YAsO2S (space group P3m1) | PBEsol (remark: without LO-TO splitting) | highest-frequency Γ mode without LO–TO splitting: 455 cm-1
rubidium lithium zinc oxide (RbLiZn3O4) (space group Cm) | r2SCAN (remark: without LO-TO splitting) | highest-frequency Γ mode without LO–TO splitting: 623 cm-1
potassium hafnium iodide (K2HfI6) (space group R-3) | rVV10 (remark: without LO-TO splitting) | highest-frequency Γ mode without LO–TO splitting: 145 cm-1
chalcopyrite AgAlS2, at 1 GPa | PBEsol (remark: without LO-TO splitting) | highest-frequency Γ mode without LO–TO splitting: 443 cm-1
Ti2RuAl3 intermetallic (space group P3m1) | HSE06 (remark: without LO-TO splitting) | highest-frequency Γ mode without LO–TO splitting: 357 cm-1
chromium boride (CrB4) (space group Immm), uniaxial strain ε = +0.8% along [100] | MACE-MPA-0 (machine-learned potential) (remark: without LO-TO splitting) | highest-frequency Γ mode without LO–TO splitting: 876 cm-1
CoAsO4 (space group C2/m), at 6 GPa | rVV10 (remark: without LO-TO splitting) | highest-frequency Γ mode without LO–TO splitting: 639 cm-1
K2NiF4-type Rb2MgF4 (space group I4/mmm) | r2SCAN+D3(BJ) (remark: without LO-TO splitting) | highest-frequency Γ mode without LO–TO splitting: 432 cm-1